K2PbHgCl6 [R3] / PBEsol / static dielectric constant 13.1
PtSnS (platinum tin sulfide) [Pca2<sub>1</sub>, orthorhombic] / r2SCAN (remark: doubtful) / static dielectric constant 23.3
Li<sub>2</sub>TiN<sub>2</sub> (lithium titanium nitride) [P-3m1, trigonal] / PBEsol (remark: doubtful) / static dielectric constant 106.5
K<sub>2</sub>HfF<sub>4</sub>BrCl [Cm, monoclinic], P = 6 GPa / PBEsol / static dielectric constant 7.1